We ran r²SCAN+U+rVV10 on FeSO4·4H2O [P21/c] (remark: the magnetic order is undecided) and found that its magnetic moment is 0.00 μB per atom.
We ran r²SCAN+U on Co1 La2 O12 Sr2 W2 [R-3m] (remark: the magnetic order is undecided) and found that its magnetic moment is 0.16 μB per atom.
We ran HSE06 on As1 Na1 Sr1 [P-62m] and found that its calculated band gap is 1.54 eV.
We ran r²SCAN on Ag1 Rh2 S4 [Fd-3m] and found that its relative mass loss Δm/m_0 for the first S removal step is 3.6 %.
We ran r²SCAN on As1 K1 [P2_12_12_1] and found that its calculated density is 3.02 g/cm^3, its E_hull (compound itself excluded from the hull) is -24 meV/atom and its E_coh is 2.45 eV per atom.
When a (10-11)-oriented Ba2 H3 I1 surface [P-3m1] is calculated with r²SCAN, the specific surface energy is 0.32 J/m².
We ran PBEsol+DMFT at 600 K with a fixed double counting on Co1 Fe6 Ge1 [R3m] (double counting: fixed, bands: pbesol, kelvin: 600) and found that its smaller of the magnetic-ion shares of the valence and conduction band edge states in DMFT, taken as 0 when no gap exists or a wide band sets it is 0.00 % and its average long-lived magnetic moment of the Fe atoms from DMFT is 1.85 Bohr magnetons.
We ran r²SCAN on Mn3RhAs4 [P2/m] and found that its calculated density is 6.81 g/cm^3, its E_hull (compound itself excluded from the hull) is 47 meV/atom, its E_coh is 3.76 eV per atom and its DOS at the Fermi level is 0.34 per eV per atom.